DFT results

[r2SCAN with a full core hole] low-density a-InGaZnO4 (ρ = 5.53 g/cm³), O atom (neighbours Ga at 1.85 Å (which has 4 O), Ga at 1.90 Å (4 O), In at 2.16 Å (6 O)), pristine, quenched model 2, 1 eV broadening, energies calibrated against the measured ZnO peak (remark: not checked against measurements; a learned potential made the glass): O K-edge XAS peak cross-section (1st of 3 peaks) = 1.40 Mb, absolute height of the 2nd of 3 peaks in the oxygen K-edge absorption spectrum = 0.99 Mb, O K-edge XANES peak cross-section (peak 3 of 3) = 0.41 Mb